Task: estimate the optB88-vdW result for ordered Sn0.75Ge0.25O (C2/m, No. 12).
Answer: theoretical smallest direct gap 2.016 eV

Task: estimate the PBEsol result for Sc2GaAlO6 (P-6m2) (remark: without LO-TO splitting).
Answer: highest Γ-point phonon frequency 751 cm⁻¹

Task: estimate the PBEsol result for PbSn intermetallic (F222, No. 22).
Answer: atomic volume 29.1 Å^3/atom

Q: What does MS2 give for TiRu3Al6 intermetallic (Amm2, No. 38)?
A: The theoretical electronic band gap is 0.00 eV.

Task: estimate the PBEsol result for ordered Sn2.25Si0.75O4 (C222, No. 21).
Answer: directionally averaged hole effective mass (harmonic mean) 1.537 m_0

Q: What does PET-OMat-S (machine-learned potential) give for ordered AlAs0.5Sb0.5 (P3m1, No. 156) (under uniaxial strain of +3% in the [1-100] direction)?
A: The total energy per atom referenced to zero strain is 6.388 meV/atom and the applied uniaxial stress (σ > 0 for tension) is 2.509 GPa.

Q: What does RPBE give for LiZrAu2 intermetallic (Fm-3m, No. 225) (at a pressure of 2 GPa)?
A: The atomic volume is 18.2 Å^3/atom.

Q: What does vdW-DF-C09 give for 21R-silicon carbide (biaxial ε∥ = -1.6%, (0001) plane)?
A: The effective mass of electrons is 0.51 m_0.
Experimentally, unstrained SiC (α, wurtzite, P63mc) has an electron mass of 0.6 m_e.